Computed values

## K2RuCl6 [P-3m1]
PBEsol results
reflectance at 589 nm: 10.78 %
refractive index at 589 nm: 1.832
extinction coefficient at 589 nm: 0.440
refractive index at 193 nm: 1.275
extinction coefficient at 193 nm: 0.503

## MoRh4Cu [I422]
LDA results
reflectance at 589 nm: 60.91 %
refractive index at 589 nm: 3.703
extinction coefficient at 589 nm: 3.972
refractive index at 193 nm: 0.820
extinction coefficient at 193 nm: 2.152

## Hg3GeS2Se2 [Cmmm], keeping the Pb3GeS2Se2 lattice
PBEsol results
reflectance at 589 nm: 54.88 %
refractive index at 589 nm: 3.347
extinction coefficient at 589 nm: 3.283
refractive index at 193 nm: 1.235
extinction coefficient at 193 nm: 1.283

## InB3N2P2 [Pmm2], -1.5% biaxial strain in the (010) plane
r2SCAN+rVV10 results
reflectance at 589 nm: 31.94 %
refractive index at 589 nm: 3.115
extinction coefficient at 589 nm: 1.173
refractive index at 193 nm: 2.119
extinction coefficient at 193 nm: 0.731